First-principles data

Co4Ni in I4/m | r²SCAN | formation energy from the elements 0.0 eV atom⁻¹
ordered Hf3.5Zr0.5SiC2 in Cm, #8 | HSE06 | formation energy from the elements -0.9 eV atom⁻¹
BaIr in P63/mmc, #194 | PBEsol | formation energy from the elements -0.2 eV atom⁻¹
Cu12GaGe3 in Fmm2, #42 | PET-OMAD-S (machine-learned potential) | formation energy from the elements -0.1 eV atom⁻¹
Ru6CuRhAl16 in C2/m, #12 | MACE-MPA-0 (machine-learned potential) | formation energy from the elements -0.6 eV atom⁻¹
NiAs-type IrSb | PBEsol | formation energy from the elements -0.2 eV atom⁻¹
ordered La2S0.5Se2.5 in Immm, #71 | PBEsol | formation energy from the elements -2.0 eV atom⁻¹
Ta4Pt4SiGe3 in Cm | MACE-MPA-0 (machine-learned potential) | formation energy from the elements -0.4 eV atom⁻¹
MgTiIrAl in F-43m, #216 | r²SCAN | formation energy from the elements -0.7 eV atom⁻¹
Y6BiSe5 in C2/m, #12 | BEEF-vdW (remark: doubtful: it includes the strain energy of another functional's geometry) | formation energy from the elements -1.6 eV atom⁻¹
Hf2TaMoGe2 in Pmc21, #26 | WC (remark: doubtful: it includes the strain energy of another functional's geometry) | formation energy from the elements -0.6 eV atom⁻¹
ordered Mg0.5Zn0.5Te0.125S0.125Se0.75 in Cm, #8 | vdW-DF2 (remark: doubtful: it includes the strain energy of another functional's geometry) | formation energy from the elements -1.0 eV atom⁻¹
ordered Zr0.5Ti1.5Ta3Si4 in P1, #1 | MACE-MPA-0 (machine-learned potential) | formation energy from the elements -0.7 eV atom⁻¹
ordered In0.5Al0.5S in C2/m, #12 | LDA | formation energy from the elements -0.9 eV atom⁻¹
Ag2SnSSe2 in Cmc21, #36 | r²SCAN | formation energy from the elements -0.3 eV atom⁻¹
MgLaPt4Al2 in R-3m | PET-OMAD-S (machine-learned potential) | formation energy from the elements -1.0 eV atom⁻¹
Cs4CuAgNb2S8 in F222 | PBEsol | formation energy from the elements -1.1 eV atom⁻¹
TiCo3Al2 in P4/mmm, #123 | LDA (remark: doubtful: it includes the strain energy of another functional's geometry) | formation energy from the elements -0.6 eV atom⁻¹
ordered Mg0.2Cd0.4Hg0.4S in I-4m2, #119 | PBEsol | formation energy from the elements -0.6 eV atom⁻¹
Sb2SeTe2 in P21/m, #11 | PET-MAD-S 1.6+D3(BJ) (machine-learned potential) | formation energy from the elements -0.2 eV atom⁻¹
AgRh5Se8 in F-43m, #216 | HSE06 | formation energy from the elements -0.5 eV atom⁻¹
NbNiCuAl in F-43m, #216 | optB86b-vdW (remark: doubtful: it includes the strain energy of another functional's geometry) | formation energy from the elements -0.3 eV atom⁻¹
HfTaIr6 in Fm-3m, #225 | RPA@r2SCAN | formation energy from the elements -0.8 eV atom⁻¹
Sc2ZrTaNi8Ga4 in Imm2, #44 | r²SCAN | formation energy from the elements -0.5 eV atom⁻¹
LaRuFeP2 in I-4m2, #119 | MACE-MPA-0 (machine-learned potential) | formation energy from the elements -1.0 eV atom⁻¹
Zr2RuPtGe2 in Pmc21, #26 | SCAN (remark: doubtful: it includes the strain energy of another functional's geometry) | formation energy from the elements -1.1 eV atom⁻¹
IrCu2Al4 in Cmmm, #65 | HSE06 | formation energy from the elements -0.6 eV atom⁻¹
CrFe2Ni5 in I4/mmm, #139 | TM (remark: doubtful: it includes the strain energy of another functional's geometry) | formation energy from the elements 0.1 eV atom⁻¹
Ba4HfSn2RuO12 in R-3m | N12 (remark: doubtful: it includes the strain energy of another functional's geometry) | formation energy from the elements -2.4 eV atom⁻¹
BaAgHgGa3 in P63/mmc, #194 | HSE06 | formation energy from the elements -0.3 eV atom⁻¹
KEuPdO3 in C2/m, #12 | HSE06 (remark: doubtful: it includes the strain energy of another functional's geometry) | formation energy from the elements -1.8 eV atom⁻¹
Ca2BiS in R-3m, #166 | optPBE-vdW (remark: doubtful: it includes the strain energy of another functional's geometry) | formation energy from the elements -1.5 eV atom⁻¹